| Crystal | Space group | System | Method | Remark | Result |
|---|---|---|---|---|---|
| alpha-AlF3 | R-3c | Cl on F's site | r²SCAN | - | Q_Bader(Cl), q = +2 0.33 e; Q_Bader(Cl), q = +1 -0.14 e; Q_Bader(Cl), q = 0 -0.80 e |
| hexafluoroacetylacetone (enol) adsorbed on bare CoSi2(111), ending in a Si-Co-Si trilayer | - | coverage 0.91 per nm², intact | rev-vdW-DF2 | not checked against measurements | adsorption energy, negative when adsorption is favourable -1.20 eV |
| gas-phase reaction Zr(CF3)(OMe)3 → Zr(OMe)3 + CF3 | - | - | ωB97M-V//PBE0-D3(BJ) | not checked against measurements | bond dissociation enthalpy at 298 K 320.2 kJ/mol; reaction Gibbs energy, Δ_rG, at T = 298 K and p = 1 bar 265 kJ/mol; reaction Gibbs energy, Δ_rG, at T = 500 K and p = 1 bar 224 kJ/mol; reaction Gibbs energy, Δ_rG, at T = 700 K and p = 1 bar 184 kJ/mol |
| gas-phase reaction ZnH(CF3) → Zn + CHF3 | - | - | transition-state theory on ωB97M(2)//PBE0-D3(BJ) | not checked against measurements; the program warned about an electronic state | log10 of the first-order rate coefficient at the high-pressure limit, in s⁻¹, at 200 °C -22.0; log10 of the first-order rate coefficient at the high-pressure limit, in s⁻¹, at 300 °C -15.7; log10 of the first-order rate coefficient at the high-pressure limit, in s⁻¹, at 400 °C -11.2 |
| aqueous-phase Si–C scission by HF2⁻ in the SiF3-CH2SiH3 cluster model of SiC or SiCO | - | 3 further explicit waters, etchant at 1 mol/L, associative path | DLPNO-CCSD(T)/CBS//B3LYP-D4 plus ωB97M-V/SMD solvation | this method missed its lab check | Gibbs free energy of association of the separated reactants into the reactant complex at 25 °C 29.7 kJ/mol; G_rel of the 1st TS (forming Si–F bond, 25 °C, zero at separated reactants) 34.5 kJ/mol; ΔG of the first intermediate (adduct) vs. separated reactants at 25 °C 5.4 kJ/mol; Gibbs free energy of TS2 (Si–F bond formation with H transfer) relative to the separated reactants at 25 °C 36.8 kJ/mol; relative Gibbs energy of the adduct INT2 (25 °C, separated reactants as zero) 32.0 kJ/mol; Gibbs energy of the third transition state relative to the separated reactants (Si-C breaks and 3 H transfers, 25 °C) 119.0 kJ/mol |
| NO on β-Si3N4(0001) with 6.0 F and 6.0 NH per nm² | - | coverage 0.67 per nm², intact | ωB97M-V//r2SCAN+rVV10 | not checked against measurements | adsorption energy, negative when adsorption is favourable -0.19 eV |
| gaseous HOCO | - | name: hydroxyformyl radical | binary-encounter-Bethe (BEB) theory on Hartree-Fock orbitals with an ωB97M-V threshold | not checked against measurements | electron energy E_max at peak ionization cross section 100 eV |
| InF2I → InF2 + I (gas phase) | - | - | ωB97M-V//ωB97X-D3(BJ) | not checked against measurements | dissociation energy at 0 K 2.53 eV |
| AuCu3-type ScIn3 | - | r2SCAN structure | r2SCAN + Boltzmann transport with a constant mean free path | not checked against measurements | relative resistivity change in a transverse magnetic field (orbital effect, averaged over three axes, B times mean free path of 100 T nm) 1.6 %; relative resistivity change in a transverse magnetic field (orbital effect, averaged over three axes, B times mean free path of 1000 T nm) 37 %; orbital contribution to the longitudinal magnetoresistance at Bλ = 100 T nm, averaged over x, y and z 1.2 %; orbital contribution to the longitudinal magnetoresistance at Bλ = 1000 T nm, averaged over x, y and z 22 % |
| (2×2)-O/Ru(0001) (0.25 ML, hcp hollow) | - | C atom (in C8H13Pt; bonded to 3 H and C) of the adsorbed product of the step Pt(MeCp)Me3 → Pt(MeCp)Me2* + Me*, coverage 0.99 per nm² | RPBE ΔSCF on r2SCAN+rVV10 geometries | not checked against measurements; the product may have lower forms; the hole is probably overscreened in this small cell; a charge-transfer final state, so the main line may lie higher | core-level C 1s binding-energy shift (relative to C bonded to 3 H and C in gaseous Pt(MeCp)Me3, after adding the adsorbate-free surface's work function) 0.09 eV |
| ClF3 adsorbed on hydroxylated m-ZrO2(-111), 4.5 bridging OH nm⁻² | - | coverage 0.75 per nm², reacted: split into FCl (on O) and 2 × F (on Zr), 2 Cl-F bonds opened | ωB97M-V//r2SCAN+rVV10 | not checked against measurements; other products may be lower | adsorption energy with surface reaction, referenced to the gas-phase molecule (exothermic negative) -2.87 eV |
| bare W(110) | - | reaction Ru(tmm)(CO)3 → Ru(tmm)(CO)2* + CO* (Ru(tmm)(CO)3 = tricarbonyl(trimethylenemethane)ruthenium) at a full inhibitor layer of pyridine (bound by pyridine → C5H4N* + ½ H2; 4.7 per nm²), 1.48 nm² cell | r2SCAN+rVV10 | not checked against measurements; a higher saddle may lie on the way; an unconfirmed saddle; the inhibitors move aside, over an unknown barrier | E_TS − E(separated reactants) 2.23 eV; transition-state energy relative to the adsorbed state 2.72 eV; change in transition-state energy on inhibition, inhibited minus uninhibited, most favourable site on each surface 7.96 eV |
| Mo | Im-3m | adsorbed atomic Cl on the (110) surface, unreconstructed, with the step along [1-11], on the vicinal (5 4 -1) surface with terraces 11.5 Å wide, one Cl per 8.1 Å of step, with Cl at the step, bonded to 2 Mo of the step's edge | r2SCAN+rVV10 on rescaled PBEsol geometries | not checked against measurements | relative energy ΔE with respect to the most favorable terrace site -0.38 eV |
| tantalum phosphide (TaP) | I4_1md, no. 109 | unsupported 0.57-nm-thick nanosheet with (001) faces, made, 4 atomic layers, unlike faces with the top one Ta-terminated, 300 K, current along the less conductive in-plane <100> axis | r²SCAN | not checked against measurements; magnetic here, unlike the bulk, perhaps spuriously; functionals differ widely on its moments | G_ball/W 2.69 G₀/nm; Sharvin conductance per unit area 0.366 ×10¹⁵ S/m²; ballistic conductance per area normalized to the bulk value 7.16; (σ/τ)/(σ/τ)_bulk at equal constant τ 4.45; majority-spin ballistic conductance fraction G_maj/(G_maj + G_min) 55 % |
| dissociative (e,2e) ionization of gas-phase AlCl3(CO) to CO⁺ and neutral AlCl3 | - | - | PBE0-D3(BJ)//ωB97X-D3(BJ) | not checked against measurements | thermochemical threshold at 0 K 14.54 eV |
| clean Si(001)-(2×1) capped with a single atomic layer of Ge | - | reaction As (adatom) + Ge (top layer) → As (top layer) + Ge (adatom) (an adatom's exchange into the top layer), 2.36 nm² cell | transition-state theory on r2SCAN+rVV10 | not checked against measurements | log₁₀ of the first-order rate constant for barrier crossing at 400 °C, in s⁻¹ 6.9; log₁₀ of the first-order rate constant for barrier crossing at 600 °C, in s⁻¹ 8.2; log₁₀ of the first-order rate constant for barrier crossing at 800 °C, in s⁻¹ 9.1; log₁₀ of the first-order rate constant for barrier crossing at 1000 °C, in s⁻¹ 9.7 |
| Ti substituting for Zn, with H added, near the a-HfO2/a-InGaZn4O7 interface | - | 2.0 Å into the amorphous InGaZn4O7 from interface 1 | HSE | one site in one model; binding against interstitial H probably comes from the glass's unlike sites, not an attraction; an unsure charge correction; not checked against measurements | binding energy of H relative to interstitial H at 5.8 Å into the amorphous InGaZn4O7, positive for bound, E_F at the a-InGaZn4O7 midgap 0.56 eV |
| aqueous conversion of [Cu(HO2)3(H2O)]⁻ (square planar, doublet, ligand bound by 3 O, protonated at O ×3) to [Cu(HO2)3]⁻ (T-shaped, doublet, ligand bound by 3 O, protonated at O ×3) | - | balanced by liquid water; ligand, in any protonation state: peroxide | ωB97M-V/SMD//B3LYP-D4 with no outer waters | not checked against measurements | standard-state Gibbs free energy change (25 °C) 15.8 kJ/mol |
| am-InGaZnO4 | - | O atom (neighbours Ga at 1.82 Å (which has 4 O), Zn at 1.90 Å (4 O), Zn at 2.05 Å (4 O); 2.6 Å from the defect) at interstitial H (charge -1; as H on metal; nearest metals In at 1.8 Å, In at 1.9 Å, Ga at 3.1 Å, Ga at 3.2 Å and Zn at 3.4 Å) | HSE06 on r2SCAN geometries | such values missed their lab check; a learned potential made the glass; usually not the lowest form at this charge; includes a lasting rearrangement of the glass | ¹⁷O C_Q -4.12 MHz; asymmetry parameter η of the electric field gradient tensor 0.72 |
| substitutional yttrium on the hafnium site in a monoclinic HfO2(010) capacitor with two Mo(110) electrodes and 5.6 extra oxygen atoms per square nanometer | - | 3.0 Å from the electrode's outer plane at interface 1, in the monoclinic HfO2, at a site bonded to 7 O, 9.4×10¹³ per cm² | GGA-PBEsol | one site in one model; includes another atom's leaving its site; not checked against measurements | formation energy at the electrode's Fermi level (against hcp Y and hcp Hf) -0.20 eV |
| rock salt ScP | Fm-3m, no. 225 | r2SCAN structure | GGA-PBEsol | - | resistivity–mean free path product, constant-λ approximation 38.1 ×10⁻¹⁶ Ω m² |
| wurtzite AlN with In on 8.33% of the cation sites, with the dopants filling adjacent basal planes in turn | - | stress-free, Al44In4N48 cell, lowest unconstrained path found for polarization reversal in 48 formula units | r2SCAN+rVV10 | - | volume per cation site at the transition state 21.93 Å^3; (c/a)_TS 1.621; calculated bandgap energy (at the transition state) 3.55 eV |
| Cu | Fm-3m, no. 225 | unsupported 3.03-nm-thick nanosheet with (110) faces, made, 24 atomic layers, 300 K, current along [1-10], by projection on atomic spheres | r²SCAN | - | fraction of the ballistic conductance carried by surface states (more than 75% of their weight within 5 Å of the surface) 1 % |
| gas-phase dissociation Zr(CH2tBu)Cl3⁻ → ZrCl3⁻ + CH2tBu | - | - | ωB97M-V//ωB97X-D3(BJ) | not checked against measurements; a ground state's spin is unsure | fragmentation energy at 0 K 2.78 eV |
| amorphous phase of In-Ga-Zn-O with 3:1:2 cation stoichiometry | - | O atom (bonded to 3 In and 1 Zn at 2.00 to 2.33 Å), defect-free, quenched sample 3 | LAK on r2SCAN geometries | such values missed their lab check; a learned potential made the glass | ¹⁷O C_Q -1.98 MHz |
| diamond cubic Si | Fd-3m | Ti on Si's site, charge -1, spin 1/2, about D2d symmetry, nucleus: Si with 4 Si at 2.34 to 2.36 Å, 3.87 Å from the atom with the most spin, mean of 4 alike | HSE | sensitive to the k-mesh; the isotropic part lacks core polarization | ²⁹Si principal hyperfine coupling constant (smallest in magnitude) -0.71 MHz; ²⁹Si hyperfine parameter A_2 (principal values ordered by magnitude) -0.96 MHz; silicon-29 hyperfine interaction along the principal axis of strongest coupling -1.29 MHz |
| amorphous In-Ga-Zn oxide (In:Ga:Zn = 5:1:6) | - | metal atom (of those within 4 Å) whose 1s level changes most at an O vacancy (charge +2) | HSE06 ΔSCF on r2SCAN geometries | not checked against measurements; a learned potential made the glass; some sites aren't minima in HSE06; some sites include a lasting rearrangement of the glass | dispersion (1 s.d.) of indium 3d core-level shifts among the 8 such sites occupied by indium 0.25 eV |
| Pt | Fm-3m, no. 225 | free-standing wire, 0.63 nm across and running along [100],, 8 atoms per repeat | r2SCAN on rescaled PBEsol geometries | this method missed its lab check on elements' work functions | work function Φ 5.24 eV |
| wurtzite GaN with Zn on 4.17% of the cation sites and Nb on 2.08% of the cation sites | - | stress-free, one quasi-random Ga45Zn2NbN48 cell | HSE | not checked against measurements | unit-cell parameter a 3.195 angstrom; unit-cell dimension along the c axis 5.186 angstrom |
| a-SiO2 (1 OH per 6 Si, Si36O75H6 supercell) | - | reaction Si-O + HF → Si-F + H-O of one molecule with one Si-O bond, at one 1.61 Å bond picked as typical, with the attacked Si bonded to 4 O, and the leaving O to 2 Si at an angle of 156° to the bond, at the transition state | r2SCAN+rVV10 | the glass is a bond-switching model; the attacked bond doesn't fully break | Si(attacked)–O(leaving) distance 1.79 angstrom; Si···F separation of the attacked centre and the guest molecule's F 1.94 angstrom; F–H distance (F from the molecule, H the transferred atom) 1.41 angstrom; leaving O–transferred H separation 1.04 angstrom |
| amorphous HfO2 with 6.7 OH per 100 Å² of surface | - | tetrakis(dimethylamido)hafnium adsorbed on a full inhibitor layer of hexanethiol (bound by HexSH + OH* → C6H13S* + H2O; 4.2 per nm²), 1.19 nm² cell, gas at 10 Pa | transition-state theory on HSE06-D3(BJ)//r2SCAN+rVV10 | not checked against measurements; one patch of a glass that a learned potential made; with estimated vibrations | lg θ_eq for molecular adsorption at 250 °C, with no reactions considered -9.1 |
| α-Al2O3 | - | complex of an interstitial hydrogen atom and an oxygen self-interstitial, charge +1, atom: O with 1 O at 1.46 Å and 2 Al at 1.86 to 1.99 Å, part of the defect | r²SCAN | - | ground-state partial charge on oxygen from Bader analysis -0.88 e; O Bader charge variation ΔQ with respect to the perfect lattice 0.79 e |